Calculated properties

AM05 gives SrAuIn in Pnma (+2.25% biaxial strain in the (001) plane) a DOS within ~0.4 eV of E_F of 0.529 states/eV per atom. GGA-PBEsol predicts that Hg6S2SeTe3 in C2/m (on the lattice of Pb6S2SeTe3) has a DOS within ~0.4 eV of E_F of 0.564 states/eV per atom.